DFT results

When a C atom (bonded to 3 H and In; one of 3 alike) of intact adsorbed InMe3 on silanol-terminated SiO2 (α-cristobalite, (101) face) with 4.9 single ≡Si–OH sites per nm² (adsorption density 0.61 nm⁻²) is calculated with r2SCAN+rVV10, the bond length C-H is 1.09 Å, the bond length C-In is 2.18 Å and the height above the adsorbate-free surface's top heavy atom is 1.2 Å.